First-principles data

According to LDA (VWN), a (001)-oriented surface of CaAg2Sn [Pmmn] (t_film = 10.6 Å) (remark: doubtful: it includes the strain energy of another functional's geometry) has a surface energy of 0.79 J/m2.